Computed values

MgHg2SSe2 in Immm
functional: PET-MAD-S 1.6 (machine-learned potential)
formation energy: -0.54 eV/atom